Computed values

Calculations on a neutral vacant Pt site (next to 12 Pt) in Pt$_7$Sc (Fm$\bar{3}$m) (32-atom cell) with PBEsol yield a density of states within about 0.4 eV of the Fermi energy of 1.029 states/eV per atom.

Calculations on Sb substituting for P (next to 1 Al, 2 Ga and 1 In) in InGa4Al3P8 (P-42m) (1 in 16) with LDA (remark: doubtful: it includes the strain energy of another functional's geometry) yield a ΔE$_{sub}$ of 1.06 eV.

With PBEsol, we obtain for Rb$_3$CsSe$_{12}$ (P1) (remark: doubtful: it relaxed to a cell whose proportions differ from the given one's by over 8%) an enthalpy of formation of -0.50 eV/atom.

Calculations on NiCu$_3$O$_4$ (Fmmm) with MACE-MPA-0 (machine-learned potential) yield a cell volume per atom of 11.0 Å^3/atom.

With HSE06, we obtain for a neutral vacant S site in VBaS$_2$O$_8$ (R$\bar{3}$) (36-atom cell, from the pure elements) a ΔE$_f$ of 3.12 eV.

With PET-OMAD-S (machine-learned potential), we obtain for AuPd$_3$V$_4$Ti$_8$ (Cm) an enthalpy of formation of -0.30 eV/atom.

With BEEF-vdW, we obtain for the (10-11) surface of ScCr6Ge6 (P6/mmm) (7.6 Å film) (remark: doubtful: the cells may be in different spin or electronic states, so their differences needn't come from the stated change) a density of states within about 0.2 eV of the Fermi energy of 0.712 states/eV per atom.

With HSE06, we obtain for the (100) surface of Ba2CuGe2O7 (P-421m) (12.7 Å film) a theoretical band gap of 2.34 eV.

Calculations on the FeMnTi$_2$(110) surface (P4/mmm) (8.3 Å film) with r2SCAN (remark: doubtful) yield a vacuum work function of 4.56 eV.

Calculations on the CdPb$_3$S$_4$(100) surface (Imm2) (10.1 Å film) with optB88-vdW yield a VBM depth below vacuum of 5.03 eV.

Calculations on Ga$_2$AlIr$_3$Sr$_3$Ba$_3$ (Cm) with r2SCAN yield a cell volume per atom of 35.1 Å^3/atom.

With r2SCAN, we obtain for a neutral vacant Pd site (site 3 of 5) in BiPd$_{14}$Zr (P4/mmm) (32-atom cell) a density of states within about 0.4 eV of the Fermi energy of 0.953 states/eV per atom.

Calculations on Ti$_5$NaSe$_8$ (C2/m) with r²SCAN+SOC yield a density of states within about 0.4 eV of the Fermi energy of 0.669 states/eV per atom.

Calculations on the (001) surface of Ba2CuO4 (I4/mmm) (19.1 Å film) with rev-vdW-DF2 yield a density of states within about 0.2 eV of the Fermi energy of 0.693 states/eV per atom.

Calculations on an atomically thin sheet of GaInSe$_3$ (C2/m) (2 layers) with r2SCAN yield an EA of 5.01 eV.

Calculations on Ni replacing Pt in platinum ditelluride (P$\bar{3}$m1) (1 in 9) with HSE06 yield a ΔE$_{sub}$ of 0.79 eV.